## CsBr<sub>2</sub> (space group I4/mmm)
HLE17 results
calculated smallest direct gap: 2.411 eV